DFT results

compound & space group & theory & result \\
\hline
MgHfPtZn & F-43m, No. 216 & PBEsol & volume per atom 16.6 A^3/atom \\
NbW3CN3 & Pmm2 & HSE06 & calculated bandgap energy 0.00 eV \\
Rh2Sn3Pb & Fmm2, No. 42 & r²SCAN & lowest ω_opt(Γ) (< 0 if imaginary) 81.47 1/cm \\
Si2GeSn & R-3m & r²SCAN & DOS within ~0.2 eV of EF 0.022 states/eV per atom \\